Simulation summary

| formula | space group | case | method | energy relative to the unstrained cell [meV/atom] | mean in-plane stress, positive in tension [GPa] |
|---|---|---|---|---|---|
| AlBN2 | P-4m2, #115 | -1% biaxial strain in the (001) plane | r2SCAN | 2.978 | -5.593 |